Computed values

| crystal | symmetry | method | calculated energy gap [eV] |
|---|---|---|---|
| Zn3SSeTe | P3m1 | HSE06 | 1.40 |